DFT results

Crystal & Symmetry & Case & Theory & Remark & Result & experiment \\
\hline
Mn5SbTe2 & No. 139 & - & SOGGA & - & DOS within ~0.2 eV of EF 0.602 states/eV per atom; DOS spin polarization near EF -16.85 %; largest local spin magnetic moment μ_spin 2.362 Bohr magnetons & - \\
Hf2NS & P63/mmc & - & HSE06 & - & DOS within ~0.2 eV of EF 0.345 states/eV per atom & - \\
PtSnS2Se2 & No. 187 & - & HSE06 & - & DOS within ~0.2 eV of EF 0.309 states/eV per atom & - \\
Cu4AgNb & No. 216 & - & r2SCAN-L & - & DOS within ~0.2 eV of EF 0.539 states/eV per atom & - \\
BaZnGa2Al & I-4m2 & - & PBEsol & - & DOS within ~0.2 eV of EF 0.325 states/eV per atom; Voigt–Reuss–Hill shear modulus 41.23 GPa; Hill-averaged Young's modulus 99.86 GPa; elastic stiffness c11 106.8 GPa; elastic stiffness c12 22.74 GPa; elastic stiffness c13 41.60 GPa & - \\
Al3Cu4Hf & No. 123 & - & HSE06 & - & DOS within ~0.2 eV of EF 0.242 states/eV per atom & - \\
MgNiO2 & I41/amd & - & PBEsol & not the ground state & DOS within ~0.2 eV of EF 0.270 states/eV per atom; DOS spin polarization near EF -24.76 %; Voigt–Reuss–Hill shear modulus 97.35 GPa; Hill-averaged Young's modulus 247.2 GPa; elastic stiffness c11 309.5 GPa; elastic stiffness c12 111.1 GPa & - \\
chromium tetraboride (CrB4) & No. 71 & +1.6% uniaxial strain along [100], other dimensions held & r²SCAN & - & DOS within ~0.2 eV of EF 0.120 states/eV per atom; strain energy 2.899 meV atom⁻¹; uniaxial stress (tension positive) 7.714 GPa & - \\
InMg7 & No. 225 & - & sX-LDA & - & DOS within ~0.2 eV of EF 0.418 states/eV per atom & - \\
Sc2HfGaC & P4/mmm & - & r²SCAN & - & DOS within ~0.2 eV of EF 0.364 states/eV per atom; intraband plasma frequency ωp (isotropic average) 3.272 eV; ωp (basal plane) 3.102 eV; ωp ∥ c 3.586 eV; mean ρ0 × λ over crystal directions 20.57 10⁻¹⁶ Ω m²; in-plane ρ0 × λ (⊥ c) 22.87 10⁻¹⁶ Ω m² & - \\
Ba2ScSnO6 & Fm-3m & - & TM & - & DOS within ~0.2 eV of EF 0.787 states/eV per atom & - \\
Al2Ag3TaTi4 & No. 99 & - & r²SCAN & - & DOS within ~0.2 eV of EF 0.980 states/eV per atom & - \\
GaNiSc2 & No. 123 & - & LDA & - & DOS within ~0.2 eV of EF 0.643 states/eV per atom; ⟨vF⟩ 3.510 10⁵ m/s & - \\
Au2Zr3Ti3 & No. 155 & - & MS-PBEl & - & DOS within ~0.2 eV of EF 0.924 states/eV per atom & - \\
Al5PdY3 & No. 189 & - & LDA (VWN) & - & DOS within ~0.2 eV of EF 0.324 states/eV per atom & - \\
InTi4SiC2 & No. 187 & - & rSCAN & - & DOS within ~0.2 eV of EF 0.393 states/eV per atom & - \\
Ti3Te2 & No. 139 & on the lattice of Hf3Te2 & optPBE-vdW & - & DOS within ~0.2 eV of EF 1.102 states/eV per atom & - \\
GaMnGe & No. 129 & +2.25% shear strain between [110] and [001] & HSE12s & - & DOS within ~0.2 eV of EF 0.252 states/eV per atom; DOS spin polarization near EF 15.43 %; largest local spin magnetic moment μ_spin 4.409 Bohr magnetons & unstrained GaMnGe (Cu2Sb type, P4/nmm): ordered moment 1.66 μB (for Mn, M(I) site) \\
Au4Ti & No. 87 & +2.4% biaxial strain in the (110) plane & PBEsol & doubtful: the average over energy may be far from the value at the Fermi level itself, and can even change the other way & DOS within ~0.2 eV of EF 0.713 states/eV per atom & - \\
Hg3La2Sr & No. 123 & +1.5% shear strain between [100] and [001] & vdW-DF3-opt1 & - & DOS within ~0.2 eV of EF 1.011 states/eV per atom; strain energy 0.515 meV atom⁻¹; stress in shear 0.379 GPa & - \\
AlRuMo4N2 & No. 187 & - & HSE06 & - & DOS within ~0.2 eV of EF 0.496 states/eV per atom & - \\
VNb2Hf2N5 & No. 156 & - & WC & - & DOS within ~0.2 eV of EF 0.359 states/eV per atom & - \\
CoRu3Nb2 & No. 166 & - & HSE06 & - & DOS within ~0.2 eV of EF 0.869 states/eV per atom; Voigt–Reuss–Hill shear modulus 103.9 GPa; Hill-averaged Young's modulus 277.7 GPa; elastic stiffness c11 426.8 GPa; elastic stiffness c12 251.8 GPa; elastic stiffness c13 182.4 GPa & - \\
Al6CuAg & No. 123 & - & LDA & - & DOS within ~0.2 eV of EF 0.353 states/eV per atom & - \\
CuPtLa2 & No. 38 & -3.6% biaxial strain in the (100) plane & HSE06 & - & DOS within ~0.2 eV of EF 0.720 states/eV per atom; ⟨vF⟩ 4.548 10⁵ m/s; strain energy 16.66 meV atom⁻¹; average in-plane stress (σxx + σyy)/2 (tensile > 0) -3.113 GPa & - \\
MgC2 & P6/mmm & on the lattice of MgB2 & BLYP & - & DOS within ~0.2 eV of EF 0.453 states/eV per atom; ⟨vF⟩ 7.262 10⁵ m/s & - \\
TiW2Si2C5 & No. 160 & +3% uniaxial strain along [0001] & MS1 & - & DOS within ~0.2 eV of EF 0.328 states/eV per atom & - \\
Sc3AgGa2 & P4/mmm & - & HSE06 & - & DOS within ~0.2 eV of EF 0.439 states/eV per atom & - \\
SrSbAs & No. 156 & - & optB88-vdW & - & DOS within ~0.2 eV of EF 0.211 states/eV per atom & - \\
In2NSb & R3m & - & r²SCAN & doubtful & DOS within ~0.2 eV of EF 0.343 states/eV per atom; ⟨vF⟩ 4.302 10⁵ m/s; ωp ∥ c 2.320 eV; ρλ along the c-axis 46.22 10⁻¹⁶ Ω m² & - \\
Ag2Ni3Mg & No. 164 & on the lattice of MgPd3Ag2 & WC & - & DOS within ~0.2 eV of EF 0.859 states/eV per atom & - \\
AlB2-type zirconium diboride & - & -0.8% uniaxial strain along [1-100] & HSE06 & - & DOS within ~0.2 eV of EF 0.081 states/eV per atom; strain energy 1.239 meV atom⁻¹; uniaxial stress (tension positive) -4.833 GPa & - \\